DFT results

| Crystal | Symmetry | Method | Lowest optical-branch frequency at the BZ center (negative for an imaginary mode) [cm-1] |
|---|---|---|---|
| MgInAlO4 | R3m | MACE-MPA-0 (machine-learned potential) | 118.9 |
| CuAl5 | Cmmm | PET-MAD-S 1.6 (machine-learned potential) | 97.18 |
| KMo2AgC2 | P-6m2 | PET-OMat-S (machine-learned potential) | 58.95 |
| Ni2GaAs | Pmc2_1 | PBE | 88.05 |